DFT results

- Ti<sub>2</sub>W (P-3m1, No. 164): DFT (PBEsol) DOS near E<sub>F</sub> (about ±0.4 eV) 1.368 states/eV per atom
- Pt6Te7I (Cm), close pair: DFT (PBEsol) DOS near E<sub>F</sub> (about ±0.4 eV) 0.350 states/eV per atom
- Au<sub>5</sub>Cu<sub>4</sub>Al (P4/mmm, No. 123), neutral Au<sub>Cu</sub> defect (next to 1 Al, 8 Au and 5 Cu), 40-atom host supercell: DFT (PBEsol) DOS near E<sub>F</sub> (about ±0.4 eV) 0.291 states/eV per atom
- K<sub>3</sub>TiNb<sub>2</sub>O<sub>9</sub> (P-3m1, No. 164), neutral Nb<sub>K</sub> defect (site 2 of 2), 30-atom host supercell: DFT (PBEsol) DOS near E<sub>F</sub> (about ±0.4 eV) 0.113 states/eV per atom
- Hf<sub>4</sub>MoC<sub>5</sub> (R-3m, No. 166), neutral C<sub>i</sub> defect, 30-atom host supercell: hybrid DFT (HSE06) DOS near E<sub>F</sub> (about ±0.4 eV) 0.156 states/eV per atom
- Pd<sub>2</sub>B (Pnnm, No. 58), Mg<sub>Pd</sub> defect, site fraction 1/16: hybrid DFT (HSE06) DOS near E<sub>F</sub> (about ±0.4 eV) 0.199 states/eV per atom
- PdCuSn<sub>4</sub> (Fmmm, No. 69), neutral Sn<sub>Pd</sub> defect, 24-atom host supercell: hybrid DFT (HSE06) (remark: doubtful) DOS near E<sub>F</sub> (about ±0.4 eV) 0.350 states/eV per atom
- Sr<sub>4</sub>SbP<sub>2</sub> (I-42d, No. 122): optB88-vdW DOS near E<sub>F</sub> (about ±0.4 eV) 0.811 states/eV per atom
- LaCoIr (Imma, No. 74): WC DOS near E<sub>F</sub> (about ±0.4 eV) 1.247 states/eV per atom
- Mg4Pd5Au4 (P-1): HISS DOS near E<sub>F</sub> (about ±0.4 eV) 0.264 states/eV per atom
- Ir<sub>2</sub>PdZn<sub>4</sub> (I4/mmm, No. 139), neutral Pd<sub>i</sub> defect, 28-atom host supercell: DFT (PBEsol) DOS near E<sub>F</sub> (about ±0.4 eV) 0.294 states/eV per atom
- Ti<sub>2</sub>C (I4<sub>1</sub>/amd, No. 141), Sn<sub>Ti</sub> defect, site fraction 1/16: HISS DOS near E<sub>F</sub> (about ±0.4 eV) 0.326 states/eV per atom